r2SCAN predicts that Na2Sr8Si3Bi2 (space group R-3m) has a magnetization M of 0.0 μB per atom.
r2SCAN gives PaCs2F7 (space group P6_3mc, #186) a magnetization M of 0.0 μB per atom.
r2SCAN predicts that PtNiMn2Sb2 (space group P-4m2, #115) has a magnetization M of 1.4 μB per atom.
r2SCAN predicts that Be2Na2AsP (space group P4mm, #99) has a magnetization M of 0.0 μB per atom.